| Compound | Case | Functional | Remark | E<sub>ad</sub> (negative values indicate attraction to the surface) [eV] |
|---|---|---|---|---|
| HexSH adsorbed on dried amorphous SiO2, with strained, exposed Si and 1.4 free OH per nm² | coverage 0.69 per nm², intact | ωB97M-V//r2SCAN+rVV10 | the same calculation in r2SCAN+rVV10 missed its lab check; one small patch, and a learned potential made the glass; the surface is metastable, as it has a lower form | -1.25 |